## Au₇Zn₂Ga₂ intermetallic [#44], (010)-oriented surface, 6.2 Å thick film
HISS results
remark: doubtful: it includes the strain energy of another functional's geometry
surface energy: 0.7 J/m2

## CuSbSe (100) [#31], 3.8 Å thick film
GGA-PBEsol results
surface energy: 0.5 J/m2

## tetragonal BFe₂ [#140]
optB86b-vdW results
magnetic moment: 1.1 μB/atom
expt.: saturation moment per atom = 1.27 μB (0 K, absolute saturation)

## TaMoS3Te [Imm2], neutral S vacancy (site 2 of 3), 24-atom cell
HISS results
remark: doubtful: the cells may differ in a second way, such as a distortion that only some of them made, so their differences needn't come from the stated change
density of states within about 0.4 eV of the Fermi level: 0.270 states/eV per atom

## Sc₂HfIn₃ intermetallic [#123], (110)-oriented surface, 4.5 Å thick film
HSE12s results
theoretical band gap: 0.0 eV

## Nb4CoAs [P4/mcc], neutral Co-on-Nb antisite, 24-atom cell
r2SCAN+rVV10 results
density of states within about 0.4 eV of the Fermi level: 0.791 states/eV per atom

## rock-salt NpSe
r²SCAN results
remark: doubtful: it includes the strain energy of another functional's geometry
formation energy: -1.6 eV/atom

## LaGa₂ intermetallic [#227], Pb on the Ga site, x_Pb = 6.25%
HSE06 results
density of states within about 0.4 eV of the Fermi level: 0.402 states/eV per atom

## CuF₁₂FeNa₄Zn₂ [#8]
GGA-PBEsol results
mean distance from Fe to its 6 nearest neighbours: 2.025 Å
mean distance from Cu to its 6 nearest neighbours: 2.098 Å

## manganese nickel germanide (MnNiGe) [#62], (001)-oriented surface, 7.0 Å thick film
r²SCAN results
work function: 4.4 eV

## zirconium vanadium molybdenum nitride (ZrV₃Mo₂N₆) [#156], neutral C in an interstitial position, 48-atom supercell
TM results
density of states within about 0.4 eV of the Fermi level: 0.485 states/eV per atom

## Cd₃Hg₂SeTe₄ [#160], As on the Te site (next to 1 Cd and 3 Hg), 1 of 16 replaced
BEEF-vdW results
substitution energy: 1.0 eV

## silver indium sulfide (AgInS₂) [#160], neutral S vacancy (6-fold site), 28-atom supercell, referenced to the pure elements
r²SCAN results
formation energy: 1.9 eV

## Cs2Ag2ZrS3Se [P1]
HSE06 results
lattice constant a: 6.229 Å
lattice constant b: 6.252 Å
lattice constant c: 7.794 Å

## InSbSnTe₄ [#160]
rev-vdW-DF2 results
formation energy: -0.2 eV/atom

## molybdenum niobium vanadium selenide (Mo₂NbVSe₈) [#25]
rVV10 results
energy of mixing from MoVSe4 and MoNbSe4 in the Pmma structure: 1.676 meV/atom
Poisson's ratio (Hill average): 0.277

## VMnCo₂ intermetallic [#225]
r²SCAN results
volume: 12 Å³/atom

## strontium beryllium phosphide (Sr₂BeP₂) [#36]
GGA-PBEsol results
volume: 24 Å³/atom

## B₂GaInP₄ [#38], Pb on the In site, 1 of 4 replaced
r²SCAN results
lattice constant a: 3.538 Å
lattice constant b: 7.109 Å
lattice constant c: 10.77 Å
mean distance from the doped site to its 4 nearest neighbours: 2.540 Å
change in volume per atom: 0.643 %

## Ru₄Rh intermetallic [#164], Au on the Ru site (site 4 of 4), x_Au = 12.5%
r²SCAN results
density of states within about 0.4 eV of the Fermi level: 0.905 states/eV per atom

## In3P2As [Pm]
PBEsol+D3(BJ) results
remark: doubtful: it includes the strain energy of another functional's geometry
formation energy: -0.1 eV/atom

## Ir₂CuAl₄ intermetallic [#166], neutral Al vacancy (10-fold site), 49-atom supercell
r²SCAN results
mean outward shift of the defect site's first shell of neighbours: -0.056 Å
largest shift of a host atom: 0.092 Å

## BaVNiP2 [I-4m2], (100) surface, 7.7 Å film
r²SCAN results
surface energy: 1.2 J/m2

## Al₂As₄BIn (112̄0) [#160], 7.9 Å thick film
r2SCAN+D3(BJ)-ATM results
remark: doubtful: it includes the strain energy of another functional's geometry
surface energy: 0.6 J/m2